Calculated properties

We ran PBEsol+U on CdZn2Mg3O6 [P31m, trigonal] (remark: doubtful) and found that its hole mass (harmonic mean over directions) is 0.716 m_e.
As measured, Zr0.5Ti0.5O2 (orthorhombic, Pbcn) has a density of 5.15 g/cm³ (theoretical density from unit cell). When ordered Zr0.5Ti0.5O2 [P4/nbm, tetragonal] is calculated with GGA-PBE, the lattice constant a is 5.127 Å, the lattice constant c is 4.908 Å, the density is 5.227 g/cm³ and the mean distance to the nearest neighbour is 1.930 Å.
When SrC2-I is calculated with GGA-PBEsol, the calculated band gap is 1.41 eV.
When rock salt LaSb (at a pressure of 0.5 GPa) is calculated with GGA-PBE, the density of states within about 0.2 eV of the Fermi level is 0.138 states/eV per atom.